First-principles data

With BLYP, we obtain for GaZnAl₂Ni₃ [C2/m] (remark: doubtful: it includes the strain energy of another functional's geometry) an energy of mixing from Ni3Zn3Ga and Ni3Al3Ga in the R-3m structure of -6.794 meV/atom.